First-principles data

* W2Si3Ge (space group Amm2), (010) surface, 9.1 Å film: DFT-r2SCAN ⟨dNN⟩ 2.521 angstrom, distance between the top and bottom atomic planes of the slab 7.405 angstrom, minimum distance between any two atoms 2.466 angstrom
* elemental silicon-XII, neutral interstitial Si, 32-atom cell, from the pure elements: DFT (LDA) (remark: doubtful: it includes the strain energy of another functional's geometry) defect formation enthalpy ΔHf 2.26 eV
* InN, (110) film, about 8 Å thick, with Ti for the outermost In: DFT-PBEsol vacuum work function 3.45 eV
* AlGaO3 (space group R-3), neutral Al antisite on the Ga site, 40-atom cell, from the pure elements: MACE-MPA-0+D3(BJ) (machine-learned potential) defect formation enthalpy ΔHf -2.83 eV
* Zr4CN3 (space group R-3m), Sc substituting for Zr (next to 3 C and 3 N), 1 in 16: PET-MAD-S 1.6 (machine-learned potential) substitution energy E_sub -0.11 eV
* Zn4SSe2Te (space group P3m1): DFT-PBEsol atomic volume 22.9 A^3/atom
* GaInS2, Pb substituting for Ga in a sheet, 1 in 9: DFT-r2SCAN net spin magnetic moment per cell 1 μ_B, largest atomic spin magnetic moment 0.098 μ_B
* Sn2NBr (space group Pmn21), 2D sheet, 2 layers: PBE+D3(BJ) cleavage energy 0.29 J/m2
* α-calcium difluoride, La substituting for Ca, 1 in 8: HSEsol calculated widest band gap in the vicinity of the Fermi level 8.942 eV, calculated energy of the lowest unoccupied state relative to the highest occupied state 0.000 eV; vs experimental value: undoped CaF2 (Fm-3m): band gap = 12.6 eV
* PdPtSi(100) surface (space group I-4m2), 6.1 Å film: DFT-PBEsol ⟨dNN⟩ 2.402 angstrom, distance between the top and bottom atomic planes of the slab 3.990 angstrom, minimum distance between any two atoms 2.392 angstrom
* AlAs (aluminium arsenide), thin (110)-oriented layer, about 14 Å thick, with Sb for the outermost As: PBE0@PBE ionization energy 5.45 eV
* FeSc3Y3P2 (space group Amm2): DFT-r2SCAN formation energy -0.72 eV atom⁻¹
* Mo3TiN2 (space group Imm2): DFT-PBE a 4.245 angstrom, b-axis length 4.263 angstrom, cell parameter along the c axis 7.978 angstrom, volumetric mass density 8.367 g/cm^3, ⟨dNN⟩ 2.089 angstrom, minimum distance between any two atoms 2.060 angstrom
* Ni2CoSi6(10-10) surface (space group P-3m1), 9.8 Å film: DFT-PBEsol ⟨dNN⟩ 2.275 angstrom, distance between the top and bottom atomic planes of the slab 8.666 angstrom, minimum distance between any two atoms 2.224 angstrom
* AlNaSi (space group P4/nmm), Sn substituting for Al, 1 in 8: DFT-PBE density of states within about 0.4 eV of the Fermi energy 0.169 states/eV per atom
* ZrNbCN (space group P3m1), (11-20) surface, 6.2 Å film: DFT-PBE (remark: doubtful: it includes the strain energy of another functional's geometry) surface energy per unit area 3.02 J/m2